DFT results

At the ωB97X-D3(BJ) level, gaseous SnO2 (name: tin dioxide) shows a zero-point energy EZP of 0.131 eV.
According to r2SCAN+rVV10, the etch step (*Si)2(*SiF)Si• + HCl(g) → (*Si)2(*SiF)SiCl + H(g) (the dangling bond taking Cl from HCl) on dimerized Si(100)-(2×1) with one terminal Si-F bond per dimer atom (computational cell spanning 1.18 nm² in the surface plane) has a Si-Cl distance at the transition state (a bond that the reaction forms) of 2.19 Å, a scissile Cl–H bond length in the transition structure of 1.71 Å and a lower-bound value of the transition structure's imaginary frequency of 675 1/cm.
At the r2SCAN molecular dynamics level, one impact of a neutral 75 eV Ar atom on bare Cu(111) (incident along the normal, aimed at a point 0.1 Å from the highest Cu atom, on a line that passes 0.10 Å from Cu at the top and 1.36 Å from Cu 2.1 Å below the top, slab at 0 K, depths below the host's highest atom, negative above it) (remark: the pseudopotentials make the closest collision's repulsion too high; one trajectory, not a mean) shows an Ek(slab) after 124.7 fs of 16.08 eV and an Ek(slab) after 166.4 fs of 15.65 eV.
At the optB88-vdW//rev-vdW-DF2 level, the dissociation of adsorbed CH₂CH into adsorbed CH₂C and H on the Al/Co-terminated CoAl(110) surface (remark: the same calculation in rev-vdW-DF2 missed its lab check) shows a reaction barrier measured from the adsorbed reactant of 0.39 eV.
According to PBEsol ΔSCF on r2SCAN+rVV10 geometries, an F atom (bonded to Si of the surface; accepting an H bond from O) of reacted XeF2 (split into FXe (on O) and F (on Si)) on amorphous SiO₂ surface at a coverage of 4.1 OH per nm² (adsorbate coverage of 0.69 per nm²) (remark: not checked against measurements; one small patch, and a learned potential made the glass; the surface is metastable, as it has a lower form; other products may be lower) has a F 1s core-electron binding energy shift (ΔCEBE) relative to F bound to Xe in an isolated XeF₂ molecule of 1.52 eV.
According to harmonic transition-state theory on optB88-vdW//rev-vdW-DF2, the reaction Mo(Cp)* → Mo(cyclo[CCHCHCHCH])* + H* on Mo(110) (remark: the same calculation in rev-vdW-DF2 missed its lab check on barriers; the barrier may be too low, as DFT didn't follow the whole path) has a log10(k1/s⁻¹), forward step, T = 200 °C of 6.7, a log10(k1/s⁻¹), forward step, T = 300 °C of 7.9, a log10(k1/s⁻¹), forward step, T = 400 °C of 8.7 and a log10 of the reverse rate constant in s⁻¹ at 300 °C, per site at unit coverages of 4.4.
According to HSE06 on r2SCAN geometries, an H atom (neighbours Zn at 1.76 Å (which has 5 O); nearest O at 2.26 and 2.46 Å) with the most spin in its sphere at interstitial H (charge 0; as H on metal; nearest metals Zn at 1.8 Å, Ga at 2.6 Å, Ga at 2.7 Å, Ga at 2.9 Å and Zn at 3.1 Å) in amorphous In-Ga-Zn oxide (In:Ga:Zn = 2:3:1) (remark: a learned potential made the glass; this form is never the stable one in HSE06) has an isotropic part of the ¹H hyperfine tensor of 1096 MHz, a smallest-magnitude principal value of the ¹H hyperfine tensor of 1091 MHz, a ¹H A-tensor principal value (middle by absolute value) of 1095 MHz and a largest-magnitude principal value of the ¹H hyperfine tensor of 1100 MHz.
According to r2SCAN+rVV10, one Ar atom in Al₂SiO₅ glass (saddle point at a single cell's diffusion bottleneck, in an Al5O5 ring, centered 1.04 Å from the closest atom of the guest-free glass, closest contact d(Ar–O) = 2.46 Å) (remark: a learned potential made the glass; bonds of the glass change) has an atoms-in-molecules (AIM) charge on argon of -0.06 e, a maximum atomic displacement of the glass of 1.71 Å, a glass-network distortion energy ΔE_dist of 2.35 eV and a residual deformation energy of the host after guest removal of 1.20 eV.
According to B2GP-PLYP-D3(BJ)//ωB97X-D3(BJ), the gas-phase dissociative electron attachment e⁻ + BH2(NEt2) → BH2 + NEt2⁻ (remark: not checked against measurements) has a minimum energy thermochemically required for the reaction at 0 K of 4.87 eV.
At the r2SCAN meta-GGA level, an O atom (bonded to 3 In; 3.37 Å from the defect) at interstitial H (charge -1; as a hydroxyl; nearest metals In at 2.5 Å, In at 2.7 Å, Zn at 2.8 Å, In at 2.8 Å and In at 3.1 Å) in amorphous InGaZnO4 of low density (5.24 g/cm³) (remark: not checked against measurements; a learned potential made the glass; metals trap two of the electrons, and in HSE06 such forms are almost never as stable as charge +1; includes a lasting rearrangement of the glass; without the cell's charged background, about 0.2 eV higher per unit of positive charge; with the core hole its sign may differ) shows a ΔEB(O 1s, initial state) with respect to the pristine-film O average of -0.59 eV and a ΔEB(O 1s, initial state) with respect to the same site in the defect-free cell of 0.15 eV.
At the transition-state theory on optB88-vdW//r2SCAN+rVV10 level, the reaction [C4H9O3P]H* + MoCl5 → [C4H9O3P]MoCl4* + HCl at a full inhibitor layer of butylphosphonic acid (bound by BuPO3H2 + OH* → PC4H10O3* + H2O; 3.4 per nm²) on a-TiO₂ with a surface OH coverage of 4.1 per nm² (supercell area 1.46 nm², p_gas = 10 Pa) (remark: not checked against measurements; from a constrained structure, not a true saddle; one patch of a glass that a learned potential made; the products lie above the transition state; with estimated vibrations) shows a log10 of the net rate per site in s⁻¹ at 250 °C, for this reaction in the absence of competing ones of 0.2, a log10 of the net rate per site in s⁻¹ at 400 °C, for this reaction in the absence of competing ones of 0.4 and a log10 of the net rate per site in s⁻¹ at 550 °C, for this reaction in the absence of competing ones of 0.3.
According to r2SCAN meta-GGA, co-substituted antipolar Pbca-HfO₂ with Gd at a cation fraction of 3.12% and F at an anion fraction of 1.56% (zero pressure, one Hf₃₁GdO₆₃F SQS) (remark: not checked against measurements) has a shortest edge length of the pseudo-cubic unit cell of 5.020 Å, an intermediate pseudocubic lattice constant of 5.078 Å and a long-axis lattice parameter of the pseudocubic cell of 5.240 Å.
At the ωB97X-D3(BJ) level, gaseous MoBr3Cl shows an electric dipole moment of 0.12 D.
At the r2SCAN+rVV10 level, the reaction N-H* + ZrCp(NMe2)3 → N-Zr(C5H5)(NMe2)2* + HNMe2 (first ligand exchange) on β-Si₃N₄(0001) surface with 6.0 NH₂/nm² and 6.0 NH/nm² (cell cross-section 1.50 nm² parallel to the surface) shows a Zr–N distance for the bond formed in the reaction, in the product of 2.09 Å.
At the ωB97M-V/SMD//B3LYP-D4 level, the aqueous cleavage of the Si-N bond of Si(NH2)3-N(SiH3)2 (a cluster model of silicon nitride) by acetic acid (1 M etchant, 3 more waters treated explicitly, associative channel) (remark: this method missed its lab check; probably overstates the barrier, as another protonated group would leave first; ωB97M-V's Si-N barriers are far below those from measured etch rates) shows a gas-phase electronic contribution to the activation free energy at 25 °C of 69.9 kJ/mol, an implicit-solvent correction to the activation free energy at 25 °C of 37.9 kJ/mol, a zero-point component ΔE_ZPE of the Gibbs activation energy at 25 °C of -5.9 kJ/mol, a thermal enthalpy correction to ΔG‡ (excluding ZPE) at 25 °C of -1.3 kJ/mol and a contribution of the entropy of activation to ΔG‡ at 25 °C (−TΔS‡) of 3.6 kJ/mol.
At the ωB97M-V//ωB97X-D3(BJ) level, dissociative electron attachment to gas-phase BiCl₂ yielding BiCl⁻ + Cl (remark: not checked against measurements) shows a minimum energy thermochemically required for the reaction at 0 K of 1.03 eV.
According to transition-state theory on optB88-vdW//r2SCAN+rVV10, the reaction Ru(EtCp)2 → Ru(EtCp)* + EtCp* (Ru(EtCp)2 = bis(ethylcyclopentadienyl)ruthenium) on a-Ta₂O₅ with a surface OH coverage of 4.7 per nm² (supercell area 1.27 nm², p_gas = 10 Pa) (remark: r2SCAN+rVV10 missed its lab check on sticking probabilities; a lower path may exist; one patch of a glass that a learned potential made; the product can fall back, so it assumes a further step that takes 1 s; the slab has a lower form; with estimated vibrations) has a log10 of the net rate per site in s⁻¹ at 150 °C, for this reaction in the absence of competing ones of -28.9, a log10 of the net rate per site in s⁻¹ at 250 °C, for this reaction in the absence of competing ones of -23.9, a log10 of the net rate per site in s⁻¹ at 350 °C, for this reaction in the absence of competing ones of -22.2 and a log10 of the net rate per site in s⁻¹ at 450 °C, for this reaction in the absence of competing ones of -21.3.
At the rev-vdW-DF2 level, Ta(NH₃)F₅* isomerization to Ta(NH₂)(HF)F₄* on ε-TaN(101̄1) (N termination) (remark: this method puts whole depositions too far uphill) shows a ΔE_rxn (species adsorbed separately) of 1.09 eV.
According to r2SCAN ΔSCF on HSE06 geometries, an O atom (bonded to 2 Si at 1.61 to 1.70 Å with an angle of 160°; 1.7 Å from the defect's centre; at the Si/SiO2 interface at the channel's lower face) at a Si dangling bond (backed by two Si and one O) (charge -1; 0.1 Å into the Si from the Si/SiO2 interface at the channel's lower face) in a stack of Si(001)/SiO₂/HfO₂ stack (remark: atoms' shifts narrowly missed their lab check; one small model of the interface) has an O 1s chemical shift relative to the same atom in the absence of the defect of -1.04 eV.
At the rev-vdW-DF2 level, the reaction W(CO)6* → W(CO)5* + CO* on Si-terminated tetragonal WSi2(112) (remark: this method puts whole depositions too far uphill) shows a ΔE_rxn (species adsorbed separately) of -0.40 eV.
At the ωB97M-V//r2SCAN+rVV10 level, the reaction O-[C3H9Si]* + Ru(EtCp)2 → O-Ru(EtCp)* + [C3H9Si]EtCp (Ru(EtCp)2 = bis(ethylcyclopentadienyl)ruthenium) at a full inhibitor layer of (dimethylamino)trimethylsilane (bound by SiMe3(NMe2) + H* → SiC3H9* + C2H7N; 2.5 per nm²), less one molecule per cell, on amorphous HfO2 with 6.7 OH per nm² (1.19 nm² cell) (remark: not checked against measurements; a higher saddle may lie on the way; an unconfirmed saddle; one patch of a glass that a learned potential made) shows an energy of the transition state with respect to the separated reactants of 3.64 eV and a ΔE‡ (from the adsorbed state) of 4.86 eV.
According to r2SCAN on HSE06 geometries, interstitial W in wurtzite GaN [P63mc] (charge +3, spin 1/2, about Cs symmetry) has an integrated spin density summed over all Ga sites of 0.03 electrons, an integrated spin density summed over all N sites of 0.14 electrons and an integrated spin density summed over all W sites of 0.83 electrons.
According to HSE06 hybrid DFT, an N vacancy near the interface of Si3N4 on the polar faces of Al0.25Ga0.75N (1.2 Å into the amorphous Si3N4 from interface 1, the metal face, (0001), of Al0.25Ga0.75N against Si3N4, at a site bonded to 1 Ga + 2 Si) (remark: one site in one model; a metastable level; this method missed its lab check) has an ET,vert(+3→+2) − EV(Al₀.₂₅Ga₀.₇₅N) of 3.09 eV, a lattice relaxation energy following the vertical +3 → +2 transition of 1.74 eV and a configuration-coordinate difference ΔQ between the +3 and +2 charge states of 4.2 amu^½ Å.
According to PBE0-D3(BJ)/SMD//B3LYP-D4, the aqueous cleavage of the Si-O bond of SiF3-OB(OH)3⁻ (a cluster model of borosilicate glass) by acid hydrolysis with H3O⁺ (3 further explicit waters, etchant at 1 mol/L, associative path) (remark: this method missed its lab check) has a complexation free energy at 25 °C (reactant complex minus separated reactants) of -9.6 kJ/mol, a Gibbs energy of activation Δ‡G for TS1 measured from the isolated reactants (formation of the Si-O bond, 25 °C) of 14.4 kJ/mol, a relative Gibbs energy of intermediate 1 (adduct, 25 °C, separated reactants = 0) of 7.3 kJ/mol, a Gibbs free energy of the second transition state (H transfer) relative to the separated reactants at 25 °C of 18.7 kJ/mol, a Gibbs free energy of the second intermediate (adduct) relative to the separated reactants at 25 °C of 7.6 kJ/mol and a free energy of the third activated complex (H transfer) relative to the sum of the individual reactant free energies at 25 °C of 11.2 kJ/mol.